Calculated properties

compound & space group & system & method & result \\
\hline
Pt5Al3 & Pbam & (010) surface, ending in Pt over Al & r2SCAN & half the trace of the surface stress tensor (tensile positive) 1.9 N/m \\
Rb$_{2}$K$_{2}$OI$_{2}$ & I4/mmm, no. 139 & point defect V$_{\mathrm{I}}$ & HSE06 & (+/0) level relative to the valence band maximum 1.22 eV; (+/0) level's depth below the conduction band minimum 1.22 eV; (0/-) level relative to the valence band maximum 2.35 eV; (0/-) level's depth below the conduction band minimum 0.09 eV \\